Simulation summary

Formula & Space group & System & Theory & Calculated density [g/cm³] & Volume change relative to the perfect crystal with the same number of lattice sites (uncertainty at least 0.5 percentage points) [%] \\
\hline
Ni$_3$Si (trinickel silicide) & Pm$\bar{3}$m, cubic & randomly distributed Si vacancies, defect site fraction 5.8/100 overall, 23% on Si sites, spin-polarized with FM initial guess & DFT (PBEsol) & 8.09 & -2.0 \\